Simulation summary

crystal; symmetry; theory; result
orthorhombic AlLa3S6; Cmc21, #36; r2SCAN+rVV10; "root-mean-square displacement of La along one axis at 298 K 0.092 Å; root-mean-square displacement of Al along one axis at 298 K 0.094 Å; root-mean-square displacement of S along one axis at 298 K 0.099 Å"
tetragonal Ru3Ta; I4/mmm, #139; DFT-r2SCAN; phonon energy at 50% accumulation of the 77 K electrical resistivity 15 meV